[r2SCAN+rVV10//rev-vdW-DF2] WO2Cl2* on Si-terminated tetragonal WSi2(112) with I* preadsorbed at 5.6 nm⁻², slab area 1.24 × 10⁻¹⁴ cm² per cell (remark: may include a further rebuilding of the surface; a rough estimate, and no saddle; the path's top lies elsewhere): energy to press the molecule through the layer, relative to the gas = 0.39 eV